First-principles data

When a defect pair of a Mg-for-Zr substitution and a Hf-for-Zr substitution in monoclinic ZrO2 in P2_1/c (charge -1, spin 1/2, about C1 symmetry, nucleus: Zr with 7 O at 2.03 to 2.25 Å, 2.2 Å from the atom with the most spin) is calculated with hybrid DFT (HSE06) (remark: this charge is never the stable one; the isotropic part is numerically unsure by about 3 MHz; the isotropic part lacks core polarization), the principal ⁹¹Zr hyperfine value (smallest in size) is 10.4 MHz, the principal ⁹¹Zr hyperfine value (middle in size) is 10.9 MHz and the principal ⁹¹Zr hyperfine value (largest in size) is 12.7 MHz.